First-principles data

silicon dangling bond back-bonded to three carbon atoms near the interface of Al$_2$O$_3$ with the (0001) face of 4H-SiC, 0.8 Å into the 4H-SiC from interface 1, the Si face, (0001), of 4H-SiC against Al2O3, total charge 0, reaction: Si• + H2O → Si-OH + H
functional: r2SCAN+rVV10
remark: one path at one site in one model; an end point may not be fully relaxed; more than one step, with one saddle converged; not checked against measurements
TS energy referenced to the separated reactants, neutral dangling bond and gas-phase H$_2$O: -0.17 eV

amorphous Al$_2$O$_3$ surface with an OH density of 7.2 nm⁻², reaction O-H* + AlMe3 → O-AlMe2* + CH4 (AlMe3 = trimethylaluminium) at a full inhibitor layer of (dimethylamino)trimethylsilane (bound by SiMe3(NMe2) + H* → SiC3H9* + C2H7N; 2.7 per nm²), 1.11 nm² cell, gas at 10 Pa
functional: transition-state theory on HSE06-D3(BJ)//r2SCAN+rVV10
remark: not checked against measurements; one patch of a glass that a learned potential made; the slab has a lower form; with estimated vibrations
log10 of the net rate per site in s⁻¹ at 150 °C, for this reaction in the absence of competing ones: 1.1
log10 of the net rate per site in s⁻¹ at 250 °C, for this reaction in the absence of competing ones: 0.4
log10 of the net rate per site in s⁻¹ at 350 °C, for this reaction in the absence of competing ones: 0.0

Cu (copper) (Fm$\bar{3}$m), interstitial N paired with Zn substituting for Cu, 108-site supercell
functional: r²SCAN
Zn–N interatomic distance (most energetically favourable geometry identified): 4.02 Å

surface dissociation of SiI* to I* + Si* on Mo(110) precovered by silicon (16.9 atoms nm⁻²), 1.12 nm² cell
functional: rev-vdW-DF2
remark: not checked against measurements; the surface itself rearranges
reaction energy relative to isolated adsorbed species, without coadsorbate interactions: 0.13 eV

gas-phase reaction Ga(tBu)3 + HF → Ga(tBu)2F + isobutane
functional: r2SCAN-D4//PBE0-D3(BJ)
reaction enthalpy change, ΔH$_{rxn}$ (298 K): -158.7 kJ/mol

silylated SiO$_2$ (α-cristobalite, (101) face) with 2.4 –OSi(CH₃)₃ and 2.4 residual OH per nm², O atom (in C3H6O2; bonded to C, and to Si of the surface) of reacted EtCOOH (turned into C4H9O2 (with CH3 from the slab, on Si)), coverage 0.61 per nm²
functional: r2SCAN on r2SCAN+rVV10 geometries
remark: one of several forms of this termination; other products may be lower
Bader effective charge of oxygen in the ground state: -1.41 e
Bader charge of O with the core hole (hole charge included): -0.80 e
adsorbate Bader electron gain in the core-hole state (overstates charge transfer): 0.34

H-covered 4H-SiC(0001) with bilayer steps, apart from the reacting sites, reaction SiH3* + H* → SiH2* + H2(g) (elimination from an adsorbed fragment; the group's H leaves with the other site's H, and its Si atom bonds to that site) at an atom of a step's edge and the lower terrace's nearest (C-SiH3 and Si-H), 2.62 nm² cell
functional: RPBE//r2SCAN+rVV10
remark: not checked against measurements
reaction energy to the separated products: 0.42 eV
reaction energy to the adsorbed products, before desorption: 0.43 eV
energy required to desorb the gaseous product: -0.01 eV

YNiAl (P$\bar{6}$2m), r2SCAN structure
functional: r2SCAN+SOC
ρλ along the a axis at constant λ: 17.9 ×10⁻¹⁶ Ω m²
ρ₀λ product along c (constant mean free path approximation): 7.73 ×10⁻¹⁶ Ω m²
constant-mean-free-path ρλ (harmonic mean over the three principal axes): 12.4 ×10⁻¹⁶ Ω m²

free-standing (100) slab of monoclinic (P21/c) HfO$_2$ with 6 cation layers, with 1 HCl taken up on each face per 27 Å² cell
functional: PBEsol on r2SCAN+rVV10 geometries
remark: not checked against measurements
surface formation energy (mean of both faces, relative to the crystal and free HCl at 0 K): 0.7 J/m²
E − E$_{ref}$ (ref.: bulk monoclinic P21/c with isolated HCl at 0 K): 193.2 meV per cation
E$_{ads}$ per HCl on the clean slab (negative if exothermic): -1.923 eV

CHCHC/C54-TiSi$_2$(131) (Si/Ti-terminated, axis convention a < b < c)
functional: r2SCAN+rVV10//rev-vdW-DF2
remark: the same calculation in rev-vdW-DF2 missed its lab check
reaction energy of formation from gaseous CH$_4$ and gaseous H$_2$: 3.42 eV

conversion of adsorbed Ru(CH$_2$CHCHCH$_2$)(CO)$_3$ and adsorbed oxygen into adsorbed Ru(CO)$_3$ and adsorbed CH$_2$CHCHCH$_2$O on Ru(0001)
functional: r2SCAN+rVV10//rev-vdW-DF2
remark: the same calculation in rev-vdW-DF2 missed its lab check; the saddle is only one stage's, and another may be higher; a much lower path may exist; DFT didn't follow the whole path
reaction barrier referenced to the separately adsorbed reactants: 2.96 eV

beta-Ga2O3 (C2/m), Mn migration by the interstitial mechanism, path: the lowest for long-range travel along one line, charge +2
functional: GGA-PBEsol
remark: not checked against measurements
activation energy for migration: 0.59 eV

anatase polymorph of TiO$_2$, (101) film at +2% biaxial strain, space group C2/m
functional: r2SCAN+rVV10
remark: not checked against measurements
O weight at the valence band maximum (VBM): 0.98
Ti-projected weight of the conduction band edge: 0.98

gas-phase dissociative electron attachment e⁻ + SnMe3(SiMe3) → SnMe3⁻ + SiMe3
functional: ωB97M-V//ωB97X-D3(BJ)
remark: not checked against measurements
thermodynamic threshold (T = 0 K): 1.42 eV

gaseous Ge(OMe)2⁻, doublet, anion of: dimethoxogermanium
functional: ωB97X-D3(BJ)
zero-point energy: 2.227 eV

non-crystalline In$_2$O$_3$, O atom (neighbours In at 2.06 Å (which has 5 O), In at 2.07 Å (6 O), In at 2.12 Å (6 O)), defect-free, quenched sample 4
functional: r2SCAN ΔSCF
remark: not checked against measurements; a learned potential made the glass
XPS chemical shift ΔE$_b$ of the O 1s level relative to its mean in the defect-free film: -0.46 eV

SiGe (F-43m) at a substitutional Sn doping level of 7.3×10²⁰ cm⁻³ (Si-site dopant fraction x = 3.12%), ordered alloy, periodic array of neutral dopants, at the undoped r2SCAN lattice, no spin-orbit coupling
functional: r²SCAN
remark: the same calculation in HSE06 missed its lab check
computed E$_g$(doped) − E$_g$(undoped), taken between host-like band edges: -0.033 eV

a free-standing (001) film of 8 cation layers cut from polar orthorhombic (Pca21) ZrO2, polar axis c, with 2 H2O taken up on each face per 27 Å² cell, faces named by its polarization as cut
functional: r2SCAN+rVV10
remark: not checked against measurements; the film left that phase as it relaxed, and what it became depends on the search
effective coordination number (ECN) in cation layer 1, counting from the positively polarised face: 6.7
effective coordination number (ECN) in cation layer 2, counting from the positively polarised face: 6.7
effective coordination number (ECN) in cation layer 3, counting from the positively polarised face: 6.7
effective coordination number (ECN) in cation layer 4, counting from the positively polarised face: 6.7
effective coordination number (ECN) in cation layer 5, counting from the positively polarised face: 6.7
effective coordination number (ECN) in cation layer 6, counting from the positively polarised face: 6.7

IrAl (Pm-3m), randomly placed interstitial H atoms, 6.1 per 100 lattice sites
functional: GGA-PBEsol
remark: a cell changed shape, which a film might not allow; not fully relaxed
crystal density: 13.3 g/cm³
volume dilatation referred to a perfect lattice of as many sites (uncertain by no less than 0.5 percentage points): 2.2 %

low-density amorphous InGaZnO$_4$ (4.75 g/cm³), O atom (neighbours Zn at 1.84 Å (which has 3 O), Zn at 1.90 Å (4 O), In at 2.07 Å (6 O)), defect-free, quenched sample 3, 1 eV broadening, energy scale calibrated to ZnO's measured peak
functional: r2SCAN with half a core hole
remark: not checked against measurements; a learned potential made the glass
absolute height of the 1st of 3 peaks in the oxygen K-edge absorption spectrum: 1.27 Mb
O K-edge XAS intensity at the top of peak 2 of 3 (as a cross section): 0.84 Mb
O K-edge absorption cross section at the 3rd of 3 peaks: 0.72 Mb

NiAs-type CuSn (P63/mmc), r2SCAN structure
functional: HSE06 + Boltzmann transport with a constant mean free path
remark: the same calculation in r2SCAN missed its lab check
295 K Hall concentration (unsigned, from the mean Hall coefficient): 10.7 ×10²² cm⁻³
Hall-effect mobility at 295 K per nm of carrier mean free path: 0.643 cm²/Vs

alpha-V$_3$S, r2SCAN structure
functional: HSE
average carrier speed at the Fermi level: 2.46 ×10⁵ m/s

the aqueous half-reaction [SeO3(OH)]⁻ + 2 H⁺ + 2 e⁻ ⇌ [SeO2(OH)]⁻ + H2O
functional: DLPNO-CCSD(T)/CBS//B3LYP-D4 plus ωB97M-V/SMD solvation with no outer waters
remark: the same calculation in ωB97M-V/SMD missed its lab check; the method's mean absolute error on like measurements is 0.29 V
standard reduction potential vs. SHE: 1.01 V

CCHCHC(O)CHC* dissociation to CCHCHCCHC* + O* at the (111) surface of rhodium
functional: rev-vdW-DF2
breaking C-O bond distance at the TS: 2.02 Å
magnitude of the imaginary vibrational wavenumber at the saddle point, slab kept rigid: 344 cm-1
transition-state net Bader charge of the adsorbate: -1.17 e
zero-point vibrational energy correction to the forward reaction barrier: -0.04 eV